| formula | space group | system | theory | remark | formation energy [eV] |
|---|---|---|---|---|---|
| AlInBeSe$_4$ | I$\bar{4}$ | neutral Al on the In site (Al$_\text{In}$), 56-atom cell, from the pure elements | r²SCAN+SOC | doubtful: it includes the strain energy of another functional's geometry | -0.71 |